First-principles data

transition-state theory on rev-vdW-DF2//r2SCAN+rVV10 predicts that the reaction RuO4 → RuO3* + O* at a full inhibitor layer of methanethiol (bound by MeSH → CH3S* + ½ H2; 6.1 per nm²) on Cu(111) (clean surface) (1.48 nm² cell, gas at 10 Pa) (remark: not checked against measurements; the adsorbed precursor is ionized, so this holds only at about one per cell; with estimated vibrations) has a log10 of the rate constant from the adsorbed state in s⁻¹ at 250 °C of 9.1.
rev-vdW-DF2 gives the B2(a) → 2 B(a) step on a NiSi2(111) slab with Si termination (remark: this method missed its lab check) a forward activation barrier from the adsorbed reactant of 1.61 eV.